First-principles data

crystal & system & theory & remark & vertical level above valence band of β-Ga2O3 (charge -1 to 0) [eV] & relaxation energy after the vertical transition from charge -1 to 0 [eV] & ΔQ = (Σ m$_i$ ΔR_i²)^½ between charge states 0 and -1 [amu^½ Å] \\
\hline
H_i near the amorphous-Al$_2$O$_3$/β-Ga$_2$O$_3$($\bar{2}$01) heterointerface & on the a-Al$_2$O$_3$ side, 4.2 Å from interface 2, bonds: 1 O at charge +1, 2 Al at charge -1 & HSE06 & one site in one model; a metastable level; its depth differs with its charge; this method missed its lab check; includes rebonding & 0.97 & 2.43 & 5.2 \\